Computed values

Calculations on H<sub>i</sub> migration in α-germanium (path: the lowest for long-range travel, charge +1) with HSE06 (remark: the same calculation in r2SCAN missed its lab check) yield a volume of migration, defined as +∂E<sub>m</sub>/∂p of -5.2 Å3, a rate of change of the diffusion barrier with equibiaxial tensile strain in the (001) plane, lowest value over orientations of 21 meV/%, a highest slope of migration energy vs. tensile biaxial strain in the (001) plane among hop orientations of 36 meV/%, a lowest (signed) strain coefficient of the migration energy among orientations, under uniaxial tension along [110] of 3 meV/% and a highest change in migration barrier per unit tensile strain over all orientations, uniaxial stress along [110] of 18 meV/%.
With r2SCAN, we obtain for V<sub>W</sub>-mediated Ti<sub>W</sub> diffusion in body-centered cubic tungsten (path: the lowest for long-range travel) (remark: a rival form or path lies close; the same calculation in PBEsol missed its lab check) a volume of migration, defined as +∂E<sub>m</sub>/∂p of 1.2 Å3, a rate of change of the diffusion barrier with equibiaxial tensile strain in the (110) plane, lowest value over orientations of -87 meV/%, a highest slope of migration energy vs. tensile biaxial strain in the (110) plane among hop orientations of 33 meV/%, a lowest (signed) strain coefficient of the migration energy among orientations, under uniaxial tension along [100] of -15 meV/% and a highest change in migration barrier per unit tensile strain over all orientations, uniaxial stress along [100] of -4 meV/%.
Calculations on V<sub>O</sub>-mediated S<sub>O</sub> diffusion in sapphire (alumina) (path: the lowest for long-range travel, charge +2) with r2SCAN (remark: a rival form or path lies close; not checked against measurements) yield a volume of migration, defined as +∂E<sub>m</sub>/∂p of 4.2 Å3, a dE_m/dε for in-plane biaxial strain, (001) plane (ε > 0 in tension) of -198 meV/%, a lowest (signed) strain coefficient of the migration energy among orientations, under uniaxial tension along [100] of -108 meV/% and a highest change in migration barrier per unit tensile strain over all orientations, uniaxial stress along [100] of -34 meV/%.
With r2SCAN, we obtain for F<sub>i</sub> migration in diamond (carbon) (path: the lowest for long-range travel, charge +1) (remark: a change of spin could lower the barrier; this method missed its lab check) a volume of migration, defined as +∂E<sub>m</sub>/∂p of 1.6 Å3, a rate of change of the diffusion barrier with equibiaxial tensile strain in the (001) plane, lowest value over orientations of -169 meV/%, a highest slope of migration energy vs. tensile biaxial strain in the (001) plane among hop orientations of 90 meV/%, a lowest (signed) strain coefficient of the migration energy among orientations, under uniaxial tension along [110] of -103 meV/% and a highest change in migration barrier per unit tensile strain over all orientations, uniaxial stress along [110] of 192 meV/%.
With PBEsol, we obtain for Mg migration by the vacancy mechanism in Al (space group Fm-3m) (path: the lowest for long-range travel, on Al's site, paired with a vacancy of Al) (remark: a rival form or path lies close; this method missed its lab check) a volume of migration, defined as +∂E<sub>m</sub>/∂p of 3.2 Å3, a rate of change of the diffusion barrier with equibiaxial tensile strain in the (111) plane, lowest value over orientations of -19 meV/%, a highest slope of migration energy vs. tensile biaxial strain in the (111) plane among hop orientations of -17 meV/%, a lowest (signed) strain coefficient of the migration energy among orientations, under uniaxial tension along [100] of -49 meV/% and a highest change in migration barrier per unit tensile strain over all orientations, uniaxial stress along [100] of 20 meV/%.
With HSE06, we obtain for Sn<sub>i</sub> migration in 4H-silicon carbide (path: the lowest for long-range travel within one plane, charge +2) (remark: a rival form or path lies close; not checked against measurements) a volume of migration, defined as +∂E<sub>m</sub>/∂p of 2.1 Å3, a dE_m/dε for in-plane biaxial strain, (001) plane (ε > 0 in tension) of -213 meV/%, a lowest (signed) strain coefficient of the migration energy among orientations, under uniaxial tension along [100] of -158 meV/% and a highest change in migration barrier per unit tensile strain over all orientations, uniaxial stress along [100] of 64 meV/%.
Calculations on V<sub>Ni</sub>-mediated Cr<sub>Ni</sub> diffusion in B31 nickel monosilicide (path: the lowest for long-range travel along one line) with PBEsol (remark: a rival form or path lies close; not checked against measurements) yield a volume of migration, defined as +∂E<sub>m</sub>/∂p of 3.6 Å3, a dE_m/dε for in-plane biaxial strain, (001) plane (ε > 0 in tension) of -177 meV/% and a strain coefficient of the migration energy under uniaxial tension along [100] of -133 meV/%.
Calculations on P<sub>i</sub> migration in zinc blende gallium arsenide (path: the lowest for long-range travel, charge +1) with r2SCAN (remark: a rival form or path lies close; this method missed its lab check) yield a volume of migration, defined as +∂E<sub>m</sub>/∂p of -0.5 Å3, a rate of change of the diffusion barrier with equibiaxial tensile strain in the (001) plane, lowest value over orientations of -25 meV/%, a highest slope of migration energy vs. tensile biaxial strain in the (001) plane among hop orientations of 37 meV/%, a lowest (signed) strain coefficient of the migration energy among orientations, under uniaxial tension along [110] of -50 meV/% and a highest change in migration barrier per unit tensile strain over all orientations, uniaxial stress along [110] of 45 meV/%.
With PBEsol, we obtain for O migration by the interstitial mechanism in Rh (space group Fm-3m) (path: the lowest for long-range travel) (remark: this method missed its lab check) a volume of migration, defined as +∂E<sub>m</sub>/∂p of 0.6 Å3, a rate of change of the diffusion barrier with equibiaxial tensile strain in the (111) plane, lowest value over orientations of -138 meV/%, a highest slope of migration energy vs. tensile biaxial strain in the (111) plane among hop orientations of 24 meV/% and a strain coefficient of the migration energy under uniaxial tension along [100] of -4 meV/%.
With HSE06, we obtain for V<sub>Zn</sub>-mediated Mg<sub>Zn</sub> diffusion in wurtzite zinc oxide (path: the lowest for long-range travel within one plane, charge -2) (remark: a rival form or path lies close; not checked against measurements) a volume of migration, defined as +∂E<sub>m</sub>/∂p of 0.0 Å3, a dE_m/dε for in-plane biaxial strain, (001) plane (ε > 0 in tension) of -20 meV/%, a lowest (signed) strain coefficient of the migration energy among orientations, under uniaxial tension along [100] of -18 meV/% and a highest change in migration barrier per unit tensile strain over all orientations, uniaxial stress along [100] of 0 meV/%.
With r2SCAN, we obtain for H<sub>i</sub> migration in CuAu-type InGaAs<sub>2</sub> (an ordered alloy, path: the lowest for long-range travel along one line, charge +1) (remark: a rival form or path lies close; not checked against measurements) a volume of migration, defined as +∂E<sub>m</sub>/∂p of -8.6 Å3, a dE_m/dε for in-plane biaxial strain, (001) plane (ε > 0 in tension) of 83 meV/%, a min. dE_m/dε over orientations (uniaxial stress ∥ [100], tetragonal cell, tensile ε > 0) of 6 meV/% and a highest slope of migration energy versus tensile strain among orientations, uniaxial stress along [100] (tetragonal axes) of 75 meV/%.
Calculations on V<sub>La</sub>-mediated Hf<sub>La</sub> diffusion in hexagonal lanthanum oxide (path: the lowest for long-range travel within one plane, charge -2) with r2SCAN (remark: a rival form or path lies close; not checked against measurements) yield a volume of migration, defined as +∂E<sub>m</sub>/∂p of 15.5 Å3, a dE_m/dε for in-plane biaxial strain, (001) plane (ε > 0 in tension) of -178 meV/%, a lowest (signed) strain coefficient of the migration energy among orientations, under uniaxial tension along [100] of -138 meV/% and a highest change in migration barrier per unit tensile strain over all orientations, uniaxial stress along [100] of 143 meV/%.
Calculations on H<sub>i</sub> migration in alpha-quartz germanium dioxide (path: the lowest for long-range travel, charge +1) with HSE06 (remark: a rival form or path lies close; not checked against measurements) yield a volume of migration, defined as +∂E<sub>m</sub>/∂p of -7.2 Å3, a dE_m/dε for in-plane biaxial strain, (001) plane (ε > 0 in tension) of 37 meV/%, a lowest (signed) strain coefficient of the migration energy among orientations, under uniaxial tension along [100] of -7 meV/% and a highest change in migration barrier per unit tensile strain over all orientations, uniaxial stress along [100] of 43 meV/%.
Calculations on V<sub>Ru</sub>-mediated Sn<sub>Ru</sub> diffusion in hcp ruthenium (path: the lowest for long-range travel) with r2SCAN (remark: a rival form or path lies close; the same calculation in PBEsol missed its lab check) yield a volume of migration, defined as +∂E<sub>m</sub>/∂p of 2.8 Å3, a dE_m/dε for in-plane biaxial strain, (001) plane (ε > 0 in tension) of -72 meV/%, a lowest (signed) strain coefficient of the migration energy among orientations, under uniaxial tension along [100] of -67 meV/% and a highest change in migration barrier per unit tensile strain over all orientations, uniaxial stress along [100] of 54 meV/%.
With RPBE, we obtain for Au migration by the vacancy mechanism in fcc Ir (space group Fm-3m) (path: the lowest for long-range travel, on Ir's site, paired with a vacancy of Ir) (remark: the same calculation in PBEsol missed its lab check) a volume of migration, defined as +∂E<sub>m</sub>/∂p of 3.7 Å3, a rate of change of the diffusion barrier with equibiaxial tensile strain in the (111) plane, lowest value over orientations of -153 meV/%, a highest slope of migration energy vs. tensile biaxial strain in the (111) plane among hop orientations of -75 meV/%, a lowest (signed) strain coefficient of the migration energy among orientations, under uniaxial tension along [100] of -177 meV/% and a highest change in migration barrier per unit tensile strain over all orientations, uniaxial stress along [100] of 48 meV/%.
With HSE06, we obtain for Zr migration by the vacancy mechanism in wurtzite AlN (space group P63mc) (path: the lowest for long-range travel, on Al's site, paired with a vacancy of Al, charge -2) (remark: a rival form or path lies close; not checked against measurements) a volume of migration, defined as +∂E<sub>m</sub>/∂p of 2.7 Å3, a dE_m/dε for in-plane biaxial strain, (001) plane (ε > 0 in tension) of 92 meV/%, a lowest (signed) strain coefficient of the migration energy among orientations, under uniaxial tension along [100] of 18 meV/% and a highest change in migration barrier per unit tensile strain over all orientations, uniaxial stress along [100] of 43 meV/%.
Calculations on V<sub>Mo</sub>-mediated Ni<sub>Mo</sub> diffusion in cubic molybdenum (Mo) (space group Im-3m) (path: the lowest for long-range travel) with PBEsol (remark: this method missed its lab check) yield a volume of migration, defined as +∂E<sub>m</sub>/∂p of -0.6 Å3, a rate of change of the diffusion barrier with equibiaxial tensile strain in the (110) plane, lowest value over orientations of -37 meV/%, a highest slope of migration energy vs. tensile biaxial strain in the (110) plane among hop orientations of 47 meV/%, a lowest (signed) strain coefficient of the migration energy among orientations, under uniaxial tension along [100] of -12 meV/% and a highest change in migration barrier per unit tensile strain over all orientations, uniaxial stress along [100] of 14 meV/%.
Calculations on C<sub>i</sub> migration in monoclinic zirconia (path: the lowest for long-range travel along one line, charge +4) with PBEsol (remark: a rival form or path lies close; not checked against measurements) yield a volume of migration, defined as +∂E<sub>m</sub>/∂p of -14.4 Å3, a dE_m/dε for in-plane biaxial strain, (001) plane (ε > 0 in tension) of -78 meV/% and a strain coefficient of the migration energy under uniaxial tension along [100] of 206 meV/%.
Calculations on Sn<sub>i</sub> migration in zinc blende SiGe (an ordered alloy, path: the lowest for long-range travel, charge 0) with HSE06 (remark: a rival form or path lies close; not checked against measurements) yield a volume of migration, defined as +∂E<sub>m</sub>/∂p of -0.6 Å3, a rate of change of the diffusion barrier with equibiaxial tensile strain in the (001) plane, lowest value over orientations of -42 meV/%, a highest slope of migration energy vs. tensile biaxial strain in the (001) plane among hop orientations of 31 meV/%, a lowest (signed) strain coefficient of the migration energy among orientations, under uniaxial tension along [110] of -112 meV/% and a highest change in migration barrier per unit tensile strain over all orientations, uniaxial stress along [110] of 84 meV/%.
With DD-r2SCAN, we obtain for As<sub>i</sub> migration in fluorite calcium fluoride (path: the lowest for long-range travel within one plane, charge -1) (remark: a rival form or path lies close; not checked against measurements) a volume of migration, defined as +∂E<sub>m</sub>/∂p of 1.9 Å3, a rate of change of the diffusion barrier with equibiaxial tensile strain in the (001) plane, lowest value over orientations of -48 meV/%, a highest slope of migration energy vs. tensile biaxial strain in the (001) plane among hop orientations of 29 meV/%, a lowest (signed) strain coefficient of the migration energy among orientations, under uniaxial tension along [110] of -97 meV/% and a highest change in migration barrier per unit tensile strain over all orientations, uniaxial stress along [110] of 70 meV/%.
With PBEsol, we obtain for Pt vacancy migration in cubic platinum (Pt) (space group Fm-3m) (path: a nearest-neighbour hop) (remark: this method missed its lab check) a volume of migration, defined as +∂E<sub>m</sub>/∂p of 2.5 Å3, a rate of change of the diffusion barrier with equibiaxial tensile strain in the (111) plane, lowest value over orientations of -53 meV/%, a highest slope of migration energy vs. tensile biaxial strain in the (111) plane among hop orientations of -19 meV/%, a lowest (signed) strain coefficient of the migration energy among orientations, under uniaxial tension along [100] of -104 meV/% and a highest change in migration barrier per unit tensile strain over all orientations, uniaxial stress along [100] of 40 meV/%.
With HSE06, we obtain for H<sub>i</sub> migration in zinc blende ZnTe (path: the lowest for long-range travel, charge -1) (remark: a rival form or path lies close; not checked against measurements) a volume of migration, defined as +∂E<sub>m</sub>/∂p of -2.7 Å3, a rate of change of the diffusion barrier with equibiaxial tensile strain in the (001) plane, lowest value over orientations of -92 meV/%, a highest slope of migration energy vs. tensile biaxial strain in the (001) plane among hop orientations of 57 meV/%, a lowest (signed) strain coefficient of the migration energy among orientations, under uniaxial tension along [110] of -118 meV/% and a highest change in migration barrier per unit tensile strain over all orientations, uniaxial stress along [110] of 28 meV/%.
With HSE06, we obtain for Ti<sub>i</sub> migration in c-boron nitride (path: the lowest for long-range travel, charge +2) (remark: a rival form or path lies close; not checked against measurements) a volume of migration, defined as +∂E<sub>m</sub>/∂p of 0.0 Å3, a rate of change of the diffusion barrier with equibiaxial tensile strain in the (001) plane, lowest value over orientations of -60 meV/%, a highest slope of migration energy vs. tensile biaxial strain in the (001) plane among hop orientations of 113 meV/%, a lowest (signed) strain coefficient of the migration energy among orientations, under uniaxial tension along [110] of -71 meV/% and a highest change in migration barrier per unit tensile strain over all orientations, uniaxial stress along [110] of 172 meV/%.
With PBEsol, we obtain for H<sub>i</sub> migration in rhombohedral lanthanum aluminate (path: the lowest for long-range travel within one plane, charge -1) (remark: rough, as the host's stress is far from linear; a rival form or path lies close; not checked against measurements) a volume of migration, defined as +∂E<sub>m</sub>/∂p of 5.5 Å3, a dE_m/dε for in-plane biaxial strain, (001) plane (ε > 0 in tension) of -252 meV/%, a lowest (signed) strain coefficient of the migration energy among orientations, under uniaxial tension along [100] of -96 meV/% and a highest change in migration barrier per unit tensile strain over all orientations, uniaxial stress along [100] of 58 meV/%.